DFT results

We ran HSE06 on r2SCAN geometries on the single Shockley stacking fault (1SSF) (3,1) on the (0001) plane of hexagonal C1 Si1 (P6₃mc, #186) (4H polytype, Zhdanov numbers counted towards the Si face, under 3% compressive strain along the plane's normal, counting the work against that constant stress, repeated every 49 Å) (remark: not checked against measurements) and found that its theoretical band gap without the fault is 3.009 eV.
We ran HSE06 on r2SCAN geometries on the coherent twin boundary with (111) as the twin plane in cubic Al1 Sb1 (F-43m, #216) (a rotation twin, under 2% tensile biaxial strain in the plane, repeated every 36 Å) (remark: not checked against measurements) and found that its theoretical band gap without the fault is 1.442 eV.
We ran HSE06 on r2SCAN geometries on the intrinsic stacking fault on (111) in C (Fd-3m) (under 3% compressive strain along the plane's normal, counting the work against that constant stress, repeated every 46 Å) (remark: not checked against measurements) and found that its theoretical band gap without the fault is 5.276 eV.
We ran HSE06 on r2SCAN geometries on the IDB*-type inversion domain boundary on the (10-10) plane of hexagonal Cd1 S1 (P6₃mc, #186) (under 3% compressive strain along the plane's normal, counting the work against that constant stress, repeated every 28 Å) (remark: not checked against measurements) and found that its theoretical band gap without the fault is 2.188 eV.
We ran HSE06 on r2SCAN geometries on the intrinsic stacking fault (ISF) on (111) in cubic Si (Fd-3m, #227) (under 3% tensile strain along the plane's normal, counting the work against that constant stress, repeated every 45 Å) (remark: not checked against measurements) and found that its theoretical band gap without the fault is 1.081 eV.
When the intrinsic stacking fault (ISF) on (111) in cubic In1 P1 (F-43m, #216) (repeated every 48 Å) is calculated with TASK on r2SCAN geometries (remark: not checked against measurements), the theoretical band gap without the fault is 1.811 eV.
We ran HSE06 on r2SCAN geometries on the (0001) I2 intrinsic stacking fault in hexagonal Ga1 N1 (P6₃mc, #186) (repeated every 52 Å) and found that its theoretical band gap without the fault is 3.214 eV.
We ran HSE06 on r2SCAN geometries on the twin lamella three spacings thick on (111) in ZnSe (F-43m) (both faces together, repeated every 59 Å) (remark: not checked against measurements) and found that its theoretical band gap without the fault is 2.420 eV.
When the coherent twin boundary with (111) as the twin plane in cubic B1 N1 (F-43m, #216) (a rotation twin, under 2% tensile biaxial strain in the plane, repeated every 36 Å) is calculated with TASK on r2SCAN geometries (remark: not checked against measurements), the theoretical band gap without the fault is 5.335 eV.
When the intrinsic stacking fault (ISF) on (111) in cubic Al1 P1 (F-43m, #216) (repeated every 44 Å) is calculated with DFT (r2SCAN) (remark: not checked against measurements), the theoretical band gap without the fault is 1.925 eV.
When the antiphase boundary with (110) as its boundary plane in cubic Ga1 Sb1 (F-43m, #216) (repeated every 30 Å) is calculated with DFT (r2SCAN) (remark: not checked against measurements), the theoretical band gap without the fault is 0.420 eV.
We ran HSE06 on r2SCAN geometries on the IDB*-type inversion domain boundary on the (10-10) plane of hexagonal O1 Zn1 (P6₃mc, #186) (under 3% compressive strain along the plane's normal, counting the work against that constant stress, repeated every 30 Å) (remark: not checked against measurements) and found that its theoretical band gap without the fault is 2.558 eV.